Calculated properties

H-terminated Si(111) with one H per top-layer Si atom, etch step (*Si)SiF3 + H2O2(g) → *Si(OH) + SiF3(OH)(g) (H2O2 breaking the last Si-Si back bond; once the site has reacted with 2 HF), A = 1.15 nm² per surface cell by transition-state theory on rev-vdW-DF2//r²SCAN+rVV10 (remark: r2SCAN+rVV10 missed its lab check on barriers; a lower path may exist) => log10 of the rate per vacant site in s⁻¹ for barrier crossing from the gas phase, 1 Torr and 25 °C -4.5, log10 of the rate per vacant site in s⁻¹ for barrier crossing from the gas phase, 1 Torr and 250 °C -1.8, log10 of the rate per vacant site in s⁻¹ for barrier crossing from the gas phase, 1 Torr and 600 °C -0.1, log10 of the kinetic constant in s⁻¹ for the adsorbed molecule passing over the barrier at 25 °C 2.2, log10 of the kinetic constant in s⁻¹ for the adsorbed molecule passing over the barrier at 250 °C 6.3
OH-covered SiO2 (101) surface (α-cristobalite model) with 4.9 (Si-O)3Si-OH groups per nm², etch step (*O)3SiF + HCl(g) → (*O)2SiClF + *OH (HCl breaking the Si-O back bond), A = 1.63 nm² per surface cell by transition-state theory on r²SCAN+rVV10 (remark: this method missed its lab check on barriers) => log10 of the rate per vacant site in s⁻¹ for barrier crossing from the gas phase, 1 Torr and 25 °C -17.5, log10 of the rate per vacant site in s⁻¹ for barrier crossing from the gas phase, 1 Torr and 250 °C -9.0, log10 of the rate per vacant site in s⁻¹ for barrier crossing from the gas phase, 1 Torr and 600 °C -4.5, log10 of the kinetic constant in s⁻¹ for the adsorbed molecule passing over the barrier at 25 °C -15.2, log10 of the kinetic constant in s⁻¹ for the adsorbed molecule passing over the barrier at 250 °C -3.6, log10 of the kinetic constant in s⁻¹ for the adsorbed molecule passing over the barrier at 600 °C 2.6
clean Ge(001)-2x1 with its in-plane lattice constant changed by +1.5%, reaction AsH3(g) → AsH2* + H* (dissociative adsorption) at the two atoms of one dimer (bare Ge and bare Ge), lateral cell area of 2.64 nm² by transition-state theory on r²SCAN+rVV10 (remark: this method missed its lab check on barriers) => log₁₀ of the rate of crossing the barrier from the gas, per free site, in s⁻¹, at p = 1 Torr and T = 300 °C 3.3, log₁₀ of the rate of crossing the barrier from the gas, per free site, in s⁻¹, at p = 1 Torr and T = 400 °C 3.2, log₁₀ of the rate of crossing the barrier from the gas, per free site, in s⁻¹, at p = 1 Torr and T = 500 °C 3.1, log10[k(300 °C)/s⁻¹], starting from the adsorbed state 7.2, log10[k(400 °C)/s⁻¹], starting from the adsorbed state 8.0, log10[k(500 °C)/s⁻¹], starting from the adsorbed state 8.6
adsorbate-free Si(001)-(2×1), reaction Si2H6(g) → Si2H5* + H* (dissociative adsorption) at neighbouring atoms of two dimers in one row (bare Ge and bare Ge), lateral cell area of 2.36 nm² by transition-state theory on rev-vdW-DF2//r²SCAN+rVV10 (remark: r2SCAN+rVV10 missed its lab check on barriers; a state with two lone dangling bonds may have a lower, spin-polarized form) => log₁₀ of the rate of crossing the barrier from the gas, per free site, in s⁻¹, at p = 1 Torr and T = 400 °C 1.5, log₁₀ of the rate of crossing the barrier from the gas, per free site, in s⁻¹, at p = 1 Torr and T = 600 °C 1.5, log₁₀ of the rate of crossing the barrier from the gas, per free site, in s⁻¹, at p = 1 Torr and T = 800 °C 1.6, log₁₀ of the rate of crossing the barrier from the gas, per free site, in s⁻¹, at p = 1 Torr and T = 1000 °C 1.7, log10[k(400 °C)/s⁻¹], starting from the adsorbed state 8.2, log10[k(600 °C)/s⁻¹], starting from the adsorbed state 9.1
4H-SiC(0001) with one OH bonded to every surface silicon atom, etch step (*C)3Si(OH) + HBr(g) → (*C)2SiBr(OH) + *CH (HBr breaking the Si-C back bond), 0.98 nm² slab model by transition-state theory on HSE06-D3(BJ)//r²SCAN+rVV10 (remark: r2SCAN+rVV10 missed its lab check on barriers; on the hexagonally stacked one of this polytype's two terraces) => base-10 logarithm of the reaction rate in s⁻¹ per unoccupied site, starting from the gaseous reactant at 1 Torr and 25 °C -57.9, base-10 logarithm of the reaction rate in s⁻¹ per unoccupied site, starting from the gaseous reactant at 1 Torr and 250 °C -32.2, base-10 logarithm of the reaction rate in s⁻¹ per unoccupied site, starting from the gaseous reactant at 1 Torr and 600 °C -18.5, log base 10 of the per-second reaction rate constant of the adsorbed species at 25 °C -53.0, log base 10 of the per-second reaction rate constant of the adsorbed species at 250 °C -25.3, log base 10 of the per-second reaction rate constant of the adsorbed species at 600 °C -10.5
(0001) face of beta-Si3N4 bearing 6.0 fluorine atoms and 6.0 NH groups per square nanometer, etch step (*N)2(*NH)SiF + CHF3(g) → (*N)2SiF2···*NH(CHF2) (CHF3 adding across the Si-N back bond (to *NH)), 1.50 nm² slab model by transition-state theory on RPBE//r²SCAN+rVV10 (remark: r2SCAN+rVV10 missed its lab check on barriers) => base-10 logarithm of the reaction rate in s⁻¹ per unoccupied site, starting from the gaseous reactant at 1 Torr and 25 °C -76.2, base-10 logarithm of the reaction rate in s⁻¹ per unoccupied site, starting from the gaseous reactant at 1 Torr and 250 °C -43.4, base-10 logarithm of the reaction rate in s⁻¹ per unoccupied site, starting from the gaseous reactant at 1 Torr and 600 °C -25.8
chlorine-terminated m-HfO2(-111) with a Cl surface density of 9.2 nm⁻², ligand transfer Cl* + CH3COOH → CH3COO* + HCl, which hands CH3COO to a top Hf atom (originally bonded to 4 O and 3 Cl), A = 1.31 nm² per surface cell by transition-state theory on HSE06-D3(BJ)//r²SCAN+rVV10 (remark: r2SCAN+rVV10 missed its lab check on barriers; includes the strain of a crowded layer) => log10 of the rate per vacant site in s⁻¹ for barrier crossing from the gas phase, 1 Torr and 150 °C -8.1, log10 of the rate per vacant site in s⁻¹ for barrier crossing from the gas phase, 1 Torr and 250 °C -6.5, log10 of the rate per vacant site in s⁻¹ for barrier crossing from the gas phase, 1 Torr and 350 °C -5.5, log10 of the kinetic constant in s⁻¹ for the adsorbed molecule passing over the barrier at 150 °C -2.4, log10 of the kinetic constant in s⁻¹ for the adsorbed molecule passing over the barrier at 250 °C 0.4, log10 of the kinetic constant in s⁻¹ for the adsorbed molecule passing over the barrier at 350 °C 2.3